DFT results

crystal; space group; case; functional; remark; result
tetragonal CaScTiPt2; I-4m2; (100) slab, 8.7-Å-thick slab; LDA; -; computed E_gap 0.00 eV
cubic Ba2Ir3O9; I23; Ir-site Fe, 1 in every 6 substituted; HSE06; doubtful: the cell isn't fully relaxed; "mean density of states in a window of roughly ±0.4 eV centred on E_F 0.037 states/eV per atom; near-E_F spin polarization -65.43 %; net magnetic moment of the simulation cell (spin only) 1 μB; largest local magnetic moment (spin contribution) 3.936 μB"
orthorhombic ordered Mg1.75Cd0.25Rh; Imma; widely separated impurity pair; HSE06; -; mean density of states in a window of roughly ±0.4 eV centred on E_F 0.277 states/eV per atom
monoclinic Ta2CdBr6; C2/m; -; r2SCAN+D3(BJ); -; mean density of states in a window of roughly ±0.4 eV centred on E_F 0.402 states/eV per atom
orthorhombic ZnSbI; Cmcm; -; r2SCAN+D3(BJ); -; "lattice parameter a 4.598 Å; b-axis lattice constant 21.16 Å; lattice parameter c 4.169 Å"
monoclinic La2Ir2Ni; C2/m; -; r2SCAN-L; -; mean density of states in a window of roughly ±0.4 eV centred on E_F 0.640 states/eV per atom
monoclinic TiAg2Cu3Al4; Cm; Ag-site Cd (13-fold site), 1 in every 6 substituted; TM; doubtful: it includes the strain energy of another functional's geometry; substitution energy E_sub 0.35 eV
GaAlS3; R3c; -; PBEsol; -; "directionally averaged hole effective mass (harmonic mean) 0.602 m₀; shear modulus (VRH average) 45.95 GPa; Hill-averaged Young's modulus 119.8 GPa; elastic modulus C11 173.4 GPa; elastic modulus C12 78.36 GPa; elastic modulus C13 59.33 GPa"
trigonal Pt7ZnCu; P312; -; SOGGA11; -; volume per atom 14.8 Å³/atom
hexagonal TaNb2VN4; P-6m2; (11-20) slab, 7.2-Å-thick slab; MACE-MPA-0 (machine-learned potential); -; E_surf 2.20 J/m^2
monoclinic ordered Hf0.5Zr0.5S1.25Te0.75; Pm; free-standing 2D crystal, 2-layer; r2SCAN+D3(BJ)-ATM; -; work function φ 5.11 eV
orthorhombic La4NiGa3; Pmm2; La-site Y (9-fold site), 1 in every 16 substituted; SOGGA; doubtful: it includes the strain energy of another functional's geometry; substitution energy E_sub -0.22 eV
α-Sn; Fd-3m; (311) surface, 7.9 Å film, hydrogen-capped; PBEsol+D3(BJ); -; ionization potential (IP) 4.87 eV
tetragonal Ba4MgIn; P4/mmm; (110) slab, 6.0-Å-thick slab; EV93; -; work function φ 2.10 eV
monoclinic ordered W0.5Mo0.5S0.5Te1.5; P21/m; free-standing 2D crystal, 2-layer; TPSS; -; conduction band minimum below the vacuum level 3.57 eV
orthorhombic Ag2GeS2Se; Cmc21; -; PBEsol; -; bulk modulus B 61 GPa